Q: What does PBE+D3(BJ)+U give for ZnCdSSe (I212121, No. 24) (remark: doubtful: it includes the strain energy of another functional's geometry)?
A: The ΔE_mix vs. P-4m2 Cd2SSe and P-4m2 Zn2SSe is 4.252 meV/atom.